Simulation summary

Formula, Case, Theory, Remark, Stable charge with the Fermi level at the VBM of amorphous La2O3 [e], Stable charge with the Fermi level at the CBM of amorphous La2O3 [e]
O_i near the a-La2O3/a-SiO2 interface, "amorphous La2O3 side of interface 1, depth 4.4 Å, bound to 2 La and 1 Si in the +2 charge state, 2 La and 1 Si in the -2 state", HSE06 hybrid DFT, one site in one model; shallow levels aren't counted; includes a wider rearrangement of the stack; the defect moves or rebonds away from this site; its depth differs with its charge, 2, -2
oxygen vacancy (V_O) close to the interface between amorphous La2O3 and amorphous HfO2, 0.5 angstroms inside the HfO2 (amorphous) from interface 1, r2SCAN meta-GGA, one site in one model; shallow levels aren't counted; a lower structure may be missing, 2, -1